Simulation summary

crystal	space group	case	method	remark	¹³⁹La Fermi contact hyperfine coupling [MHz]	b(¹³⁹La) (A∥ = a_iso + 2b) [MHz]
hexagonal La2O3	P-3m1	vanadium (V, which isn't a vacancy) on La's site, charge +1, spin 1/2, about Cs symmetry, nucleus: La with 7 O at 2.37 to 2.72 Å, 3.97 Å from the atom with the most spin, mean of 2 alike	HSE06	hardly checked against measurements for such a metal; the isotropic part lacks core polarization	-2.63	-0.26
zircon-type hafnium silicate	-	pair made of a La substitutional on Hf and a Ti substitutional on Hf (La_Hf–Ti_Hf), charge +1, spin 1, about C1 symmetry, nucleus: La with 8 O at 2.31 to 2.46 Å, part of the defect, 4.83 Å from the atom with the most spin	HSE06	the isotropic part lacks core polarization	11.5	-3.59